DFT results

According to r2SCAN with independent particles and HSE06's gap, at 589 nm, AlSnO(BO3) in Pnma has a birefringence at 589 nm (if below the direct band gap) of 0.215 and a n at 589 nm (for ħω < direct Eg) of 2.06.

According to r2SCAN with independent particles and HSE06's gap, at 589 nm, LiSr2ReO6 in I4/m has a birefringence at 589 nm (if below the direct band gap) of 0.006 and a n at 589 nm (for ħω < direct Eg) of 2.34.